Computed values

Task: estimate the HSE06 result for CsKSiF$_2$Br$_2$Cl$_2$ (space group F222, No. 22).
Answer: ΔH$_{mix}$ relative to Cs$_2$SiF$_2$Br$_2$Cl$_2$ (Fmmm) and K$_2$SiF$_2$Br$_2$Cl$_2$ (Fmmm) 10.41 meV per atom